According to DFT (r2SCAN), V6Zn in R-3 has a log moment slope with log volume of 8.12 and a hydrostatic bulk modulus of 140 GPa.